CdZn$_{4}$SSe$_{4}$ (I-4m2) by MS1 => calculated smallest direct gap 1.533 eV
Y2Ir2In (Immm), -1.5% biaxial strain in the (100) plane by MS-PBEl => average volume per atom 21.2 A^3/atom
ZrMoSi$_{6}$ (P4/mmm) by HISS => calculated E$_{gap}$ 0.00 eV
Mg$_{2}$AuZn$_{3}$ (R-3m) by HSE => average volume per atom 17.0 A^3/atom
CaNiPt2Al2 (Cmmm) by GAM => average volume per atom 17.0 A^3/atom
BaPdTe (F-43m), lattice parameters set to CaPdTe values by LAK => calculated smallest direct gap 1.719 eV
BaMgAu (P-6m2) by HSE => enthalpy of formation -0.48 eV atom⁻¹
LiTlS (P3m1) by r²SCAN => lowest zone-center optical phonon frequency (negative if imaginary) 100.8 1/cm, average ε$_{∞}$ 5.915, n$_{avg}$ (long-wavelength limit, mean over directions) 2.432
SrCaBi$_{2}$O$_{6}$ (R3) by GGA-PBEsol => lowest zone-center optical phonon frequency (negative if imaginary) 93.64 1/cm, average ε$_{∞}$ 5.138, n$_{avg}$ (long-wavelength limit, mean over directions) 2.267, birefringence Δn (n$_{e}$ − n$_{o}$) 0.005
In$_{2}$Ga$_{3}$AlAs$_{6}$ (P-4m2) by HSE (remark: doubtful: it includes the strain energy of another functional's geometry) => enthalpy of formation -0.44 eV atom⁻¹
PtIrNi$_{2}$Al$_{4}$ (Pmm2) by LDA (remark: doubtful: the k-mesh, or the interpolation on it, may be too coarse) => DOS within ~0.2 eV of E$_{F}$ 0.337 states/eV per atom
Al2Se5 (C2/m), -3% uniaxial strain along [010], other dimensions held by LDA (remark: without LO-TO splitting) => highest optical phonon frequency at Γ 453 1/cm
Cs$_{2}$KMoBrF$_{5}$ (I4mm), -1.5% isotropic strain within the (001) plane by GAM => net magnetization 0.30 μB per atom
Ba6Bi2SbBr3 (C2/m) by r²SCAN => enthalpy of formation -1.79 eV atom⁻¹
WSi$_{3}$C$_{4}$ (Amm2), -3% isotropic strain within the (001) plane by HSE12s => average volume per atom 10.6 A^3/atom
W$_{2}$RuNi (Pmm2), +1% uniaxial strain parallel to [001] by r²SCAN => average volume per atom 14.0 A^3/atom
KScCdF$_{6}$ (P312) by PET-MAD-S 1.6 (machine-learned potential) => lowest zone-center optical phonon frequency (negative if imaginary) 71.99 1/cm
YZrTe (P4/nmm) by HSE (remark: doubtful: it includes the strain energy of another functional's geometry) => enthalpy of formation -0.99 eV atom⁻¹
NiPtCu$_{8}$ (P4/m), +1.6% isotropic strain within the (001) plane by PET-MAD-S 1.6 (machine-learned potential) (remark: without LO-TO splitting) => highest optical phonon frequency at Γ 241 1/cm
Ru$_{4}$Ni$_{3}$PdP$_{4}$ (P-43m) by HSE (remark: doubtful) => DOS within ~0.4 eV of E$_{F}$ 0.395 states/eV per atom
Sr2MnSeO6 (I4/m) by PET-OMat-S (machine-learned potential) (remark: not the ground state; without LO-TO splitting) => highest optical phonon frequency at Γ 553 1/cm
Ti$_{7}$VC$_{4}$ (R3m) by optB88-vdW => enthalpy of formation -0.69 eV atom⁻¹
Mn$_{3}$PdC (Pm-3m) by N12 (remark: not the ground state; without LO-TO splitting) => highest optical phonon frequency at Γ 697 1/cm
Ni$_{8}$Al$_{3}$B (P422) by r²SCAN => average volume per atom 11.1 A^3/atom
Mg$_{2}$Y (Fd-3m) by GGA-PBEsol => unit cell dimension a 8.471 angstrom, density ρ 3.005 g cm⁻³, average nearest-neighbor distance 3.167 angstrom
ZrPtSe$_{2}$Te$_{2}$ (P3m1) by SCAN+rVV10 => enthalpy of formation -0.86 eV atom⁻¹
Ti$_{2}$AlCu (P4/mmm) by N12 (remark: doubtful: the cell is unstable against strain in DFT) => elastic stiffness constant C$_{11}$ 144.2 GPa, elastic stiffness constant C$_{12}$ 75.01 GPa, elastic stiffness constant C$_{13}$ 95.96 GPa, elastic stiffness constant C$_{33}$ 155.9 GPa, elastic stiffness constant C$_{44}$ 113.0 GPa
SrAgGaN (P4/nmm) by HSE => DOS within ~0.2 eV of E$_{F}$ 0.225 states/eV per atom
HfRuPdGa (I-4m2) by HSE => average volume per atom 15.6 A^3/atom
Bi$_{6}$WO$_{12}$ (R-3), +3% shear, axes [1-100] and [11-20] by HSE => calculated E$_{gap}$ 3.38 eV
VRh (Pm-3m) by MS-B86bl => DOS within ~0.2 eV of E$_{F}$ 1.087 states/eV per atom, average electron speed at the Fermi level 3.683 10⁵ m/s, spin polarization P close to the Fermi level 68.24 %, maximum atom-resolved spin moment 1.530 μ_B
SrBaAgBi (F-43m), lattice parameters set to SrCaAgBi values by HSE12s (remark: doubtful: the gap is so narrow that the bands may be crossed or inverted) => calculated E$_{gap}$ 0.03 eV